DFT results

| compound | symmetry | system | theory | remark | adsorption energy per N atom relative to ½ N2 (negative = bound, no ZPE) [eV] |
|---|---|---|---|---|---|
| copper dialuminide (CuAl2) | I4/mcm | free-standing (100) slab, 1.1 nm thick,, atomic layers: 11, termination: Al on both faces, as-cut spacing to next Al layer: 1.09 Å, adsorbate: ordered N on top face, coverage: 3.5 atoms/nm² | RPBE on rescaled r2SCAN geometries | not checked against measurements; partly reconstructed from the ideal cut | -0.71 |